Simulation summary

Compound & Case & Functional & Remark & Core-level Cl 2p3/2 binding energy (from the vacuum level of the adsorbate-free surface, calibrated to one measured line) [eV] \\
\hline
clean amorphous InGaZnO$_{4}$ & Cl atom (bonded to Mo, and to In of the surface) of intact adsorbed MoO2Cl2, 0.86 nm⁻² coverage & PBEsol ΔSCF on r2SCAN+rVV10 geometries & its lab check passed, but had no case like this; one small patch, and a learned potential made the glass; partly dissociated, with a bond stretched by over 18%; at best metastable, as a reacted form is lower & 204.78 \\